Calculated properties

| Formula | Space group | Case | Functional | Remark | Result |
|---|---|---|---|---|---|
| barium iridium oxide Ba2IrO4 | No. 139 | Sc in dilute solid solution | DFT (r2SCAN) | it replaces Ir | heat of solution at saturation -0.53 eV; change of volume 5.7 Å³ per solute atom |
| weberite-type NbLa3O7(110) | No. 62 | outermost layer half a plane of O, subsurface O, O, 2 O, 2 O, 2 La, La2Nb2, 2 La, 2 O, 2 O, O, O, 2 O and O, from the bulk band edges | DFT (r2SCAN) | - | electron affinity 2.69 eV |